Simulation summary

NpAl2 (space group Fd-3m), Sr substituting for Np, 12.5% Sr by r2SCAN meta-GGA => average DOS within approximately ±0.4 eV of the Fermi level 0.796 states/eV per atom, spin polarisation in the vicinity of the Fermi level 45.21 %, net μ_spin per cell 30.92 μ_B, maximum local spin moment 4.033 μ_B
monoclinic MnCO3 (space group P2/c, monoclinic) by TASK (remark: not the ground state) => maximum local spin moment 4.667 μ_B; vs experiment: MnCO3 (calcite, R-3c): ordered moment = 5 μB (for Mn)